Compound; Space group; System; Method; Remark; Result; expt.
NaSiB3; Pnma, orthorhombic; carriers: electrons; a thermal average over PBEsol's bands (fitted to HSE06's); -; conduction-band conductivity mass m*_σ based on HSE06 band energies 0.594 mₑ; -
Tl5VO5; P1, triclinic; NM calculation; r2SCAN+rVV10; -; bulk modulus K 27 GPa; -
Lu3AsSeS; Imm2, orthorhombic; -; r2SCAN+rVV10; -; "crystal density 9.30 g/cm^3; formation energy with respect to competing phases 13 meV/atom; cohesion energy 5.68 eV atom⁻¹; electronic density of states at the Fermi level N(E_F) 0.35 per eV per atom"; -
ScSnS3; R-3, rhombohedral; -; r2SCAN+rVV10, without spin-orbit coupling, at 300 K; -; "electron DOS mass 3.24 mₑ; valence-band DOS effective mass 3.74 mₑ"; -
Mg2SiO4 (magnesium orthosilicate); Cmc2_1, orthorhombic; -; r²SCAN; -; bulk modulus K 190 GPa; Mg2SiO4 (forsterite (α)): bulk modulus 129 GPa (298 K, adiabatic)
CeCmO4; I4_1/amd, tetragonal; temperature: 300; r²SCAN; without scattering by spins; "r2SCAN Boltzmann-transport lattice thermal conductivity κ_l along the best-conducting direction at 300 K 10.50 W/m-K; average LTC at 300 K excluding isotope scattering, from r2SCAN Boltzmann transport calculations 10.19 W/m-K; aa component of the lattice thermal conductivity tensor at 300 K (BTE with r2SCAN force constants) 10.03 W/m-K; κ_L along b at 300 K (r2SCAN, phonon BTE) 10.03 W/m-K; lattice thermal conductivity along the c axis at 300 K (BTE, r2SCAN) 10.50 W/m-K"; -
PbAl2S4; Cccm; -; r2SCAN with the gap of HSE06, with independent particles; -; "thin-film extinction coefficient (k) at λ = 532 nm 0.00; film refractive index at 532 nm 2.60"; -
Ra2ErPaO6; C2/m, monoclinic; -; HSE06; 4f levels left out; "computed minimum direct energy gap 5.51 eV; computed band gap including spin-orbit coupling 5.07 eV"; -